Sb$_2$Se(0001) surface (space group P-3m1), Sb termination above Sb and Se by r2SCAN+rVV10 -> outer atoms move out from slab middle (Sb) 0.06 Å
La$_4$GeAsSe$_2$(100) surface (space group P2/m), half a layer of Se termination above 2 La by r2SCAN+rVV10 -> tensile surface stress averaged over directions -0.3 N/m
beta-copper gallium oxide(100) surface, O termination above Ga, O and Cu, from the bulk band edges by hybrid DFT (HSE06) -> electron affinity 4.60 eV
SiGe (space group F-43m), Zn migration by the interstitial mechanism, ordered zinc-blende, charge 0 by hybrid DFT (HSE06) -> migration barrier (in all three dimensions) 1.10 eV
Ba$_3$ThSe$_5$S$_2$ (space group Imm2), F$_{S}$, in the growth that favours it most by r2SCAN+rVV10 with HSE06 band edges -> formation energy with Fermi level in mid gap 1.00 eV
BaRh$_2$Ge$_4$S$_6$ (space group Pbca), O$_{S}$, site 8c at 0.01 0.11 0.96 by r2SCAN with HSE06 band edges -> transition level above valence band (0/-2) 1.52 eV, transition level below conduction band (0/-2) 0.54 eV
BaSr$_3$O$_4$ (barium strontium oxide) (space group Cmmm), (201) facet, BaSr$_3$O$_4$ termination above BaSr$_3$O$_4$ by DFT (r2SCAN) -> filled surface states above valence top 0.14 eV, empty surface states below conduction bottom 0.24 eV, tensile surface stress averaged over directions 1.7 N/m
BaAgP$_3$O$_9$ (space group P2$_1$2$_1$2$_1$), N$_{O}$, site 4a at 0.08 0.4 0.77 by r2SCAN with HSE06 band edges (remark: further charges may be stable) -> unpaired electrons (charge 0) 1, unpaired electrons (charge -1) 0.00
disilicon dinitride oxide (space group Cmc2$_1$), H$_{i}$–Va$_{N}$ complex by hybrid DFT (HSE06) (remark: v_N–H_i can rearrange into a lower defect) -> net spin moment (charge +2) 0 μB, net spin moment (charge -2) 0 μB
LiV$_2$O$_4$ (lithium vanadium oxide) (space group R-3m) by r2SCAN+U -> energy of formation -2.49 eV/atom
karrooite (magnesium dititanate) (space group Cmcm), O$_{i}$ by r2SCAN with HSE06 band edges (remark: further charges may be stable) -> unpaired electrons (charge +3) 1, unpaired electrons (charge +2) 0.00, unpaired electrons (charge +1) 1, unpaired electrons (charge 0) 0.00, unpaired electrons (charge -2) 0.00
aluminum nitride, Li$_{Al}$–Ge$_{Al}$ complex by hybrid DFT (HSE06) -> binding energy (positive if they attract) (Fermi level at the valence band's top) -0.20 eV, binding energy (positive if they attract) (Fermi level at mid-gap) 1.19 eV, binding energy (positive if they attract) (Fermi level at the conduction band's bottom) -0.47 eV, binding energy (positive if they attract) (between neutral defects) 4.87 eV
Nb$_2$P$_4$O$_{15}$ (space group P2$_1$), Mo$_{Nb}$, site 2a at 0.22 0.98 0.9 by r2SCAN with HSE06 band edges (remark: Its formation energy is below zero at every Fermi level, so either the crystal takes up this defect in bulk, or a competing phase that would limit it isn't listed) -> emission width at 300 K (hole capture at charge 0) 0.78 eV
Mg$_3$VO$_4$ (magnesium vanadium oxide) (space group Cmmm), neutral Va$_{O}$, site 4h at 0.24 0 0.5, O-rich by r2SCAN+U -> defect formation energy 6.69 eV
Cu2MgTiS4 (space group I-42m), Mg on Cu's site by r2SCAN with HSE06 band edges (remark: further charges may be stable) -> transition level above valence band (+1/0) 1.68 eV, transition level below conduction band (+1/0) 0.27 eV
zinc telluride, H$_{i}$–Al$_{Zn}$ complex by hybrid DFT (HSE06) -> binding energy (positive if they attract) (Fermi level at the valence band's top) -0.42 eV, binding energy (positive if they attract) (Fermi level at mid-gap) 0.94 eV, binding energy (positive if they attract) (Fermi level at the conduction band's bottom) 0.99 eV, binding energy (positive if they attract) (between neutral defects) 2.54 eV
Ba$_2$LaAg$_5$S$_6$ (barium lanthanum silver sulfide) (space group C2/m), N$_{S}$, site 4i at 0.13 0 0.45, in the growth that favours it most by r2SCAN with HSE06 band edges (remark: further charges may be stable) -> formation energy with Fermi level at valence band top (charge +1) 4.15 eV, formation energy with Fermi level at valence band top (charge -1) 4.92 eV
Lu$_{2.5}$Y$_{2.5}$Ge$_3$ (space group P6$_3$/mcm), random solid solution by DFT (r2SCAN) -> energy of formation -0.89 eV/atom
Sr$_2$RhF$_7$ (strontium rhodium fluoride) (space group P2$_1$/c), (102) facet, 4 F termination above F, from the bulk band edges by DFT (r2SCAN) -> electron affinity 4.31 eV
Ta$_2$V$_{0.25}$Ni$_{0.75}$O$_6$ (space group P4$_2$/mnm), random solid solution by r2SCAN+U -> volume 11.4 Å³/atom
Zn$_4$B$_6$O$_{13}$ (space group I-43m) by DFT (r2SCAN) -> energy of formation -2.31 eV/atom
Sr2PbO4-type manganese orthogermanate(111) surface, 2 O termination above MnO, from the bulk band edges by r2SCAN+U -> electron affinity 3.10 eV
Tl3Cu3Ta2S8 (space group C2), S vacancy, site 4c at 0.17 1.0 0.93 by hybrid DFT (HSE06) (remark: further charges may be stable) -> transition level above valence band (-1/-2) 2.53 eV, transition level below conduction band (-1/-2) 0.09 eV
stannite-type CuZn$_2$InSe$_4$, Mg$_{Cu}$ by hybrid DFT (HSE06) -> transition level above valence band (+1/0) 1.42 eV, transition level below conduction band (+1/0) 0.01 eV